Within r2SCAN, the calcium palladium gallium germanide Ca₂Pd₄Ga₃Ge in P4̄m2, no. 115 is found to have an average volume per atom of 19 Å³/atom.
Within r2SCAN, the scandium zirconium copper silicide Sc₂ZrCu₄Si₄ in Immm, no. 71 is found to have an average volume per atom of 15 Å³/atom.
Within r²SCAN+U+rVV10, the rubidium cobalt chromium chloride RbCo₂CrCl₈ in R3̄, no. 148 is found to have an average volume per atom of 24 Å³/atom.
Within r²SCAN+rVV10, Ac₂NCl₃ in Ibam, no. 72 is found to have an average volume per atom of 26 Å³/atom.